LaLuSbBi in R3m, #160; GGA-PBEsol; density of states within about 0.2 eV of the Fermi energy: 0.168 states/eV per atom; ⟨vF⟩: 6.217 10⁵ m/s
Li2MgBr4 in Cmmm, #65; r2SCAN meta-GGA; theoretical minimum direct band gap: 5.439 eV